DFT results

Within r2SCAN (CP2K, on a learned potential's structure, mesh ang: 28, transmission mesh ang: 130), a Σ9(221) grain boundary in Cu with S in hole 3 is found to have a specific GB resistivity γ of 0.769 fΩ m².